rev-vdW-DF2 run on surface reaction CH2CH_ads → CH2_ads + CH_ads over Ru(0001) finished: C–C distance at the transition state (breaking bond) = 1.93 angstrom, imaginary frequency of the transition state (magnitude, rigid slab) = 478 cm⁻¹, total net Bader charge of the adsorbed species in the TS geometry = -0.66 e, ZPE difference between transition state and initial state = -0.09 eV